First-principles data

According to PBEsol on r2SCAN geometries, dissolved Fe in CoSi2 (Fm-3m) (rich limits set by the pure elements or spontaneous vacancies, ignoring other compounds) (remark: the same calculation in r2SCAN missed its lab check; this route is in doubt) has a Co-rich equilibrium activation enthalpy of diffusion via V_Co, with its most stable site as the zero of energy of 6.23 eV and an equilibrium activation energy Q for diffusion via Co vacancies in the Si-rich limit, measured from its lowest-energy site of 2.89 eV.